Calculated properties

formula  symmetry  system  functional  maximum phonon energy [meV]
Sc2MgRh3  P4/mmm  -  r2SCAN  43
NiAs-type PtSn  -  -  r2SCAN  25
Tm2Cu2In  P4/mbm  -  r2SCAN  24
NdRhSi2  Cmcm  -  r2SCAN  47
TaNi2  I4/mmm  -  PBEsol+SOC  34
BiSc3Te2  I4/mmm  -  r2SCAN  26
Ca2In  Pnma  -  r2SCAN  24
cubic Laves phase LuAl2  Fd-3m  -  r2SCAN  53
HgSb2  P-3m1  -  PBEsol+SOC  19
CrB4  Pnnm  -  r2SCAN  120
YZnSn  P63/mmc  -  r2SCAN  26
Pt5AgSi  P4/mmm  -  PBEsol+SOC  48
Y3Ir2AuIn3  P-62m  -  PBEsol+SOC  23
Nb3Si2  P4/mbm  -  r2SCAN  58
NbFeP  Pnma  -  r2SCAN  55
Zr6RuTe2  P-62m  -  PBEsol+SOC  29
SrLaPt2As2  P-3m1  -  r2SCAN  28
alpha-ThSi2-type LaSi2  -  -  r2SCAN  52
ScSi2  I4_1/amd  -  r2SCAN  56
Ca2CoAl4Ge2  I4/mmm  -  r2SCAN  48
B3 BeS  -  n-type conduction  PBEsol on HSE06 bands  83
Ni2HfGa  Fm-3m  -  PBEsol+SOC  26
YRu4P12  Im-3  -  r2SCAN  60
Zr3Cu4Si2  P-62m  -  r2SCAN  48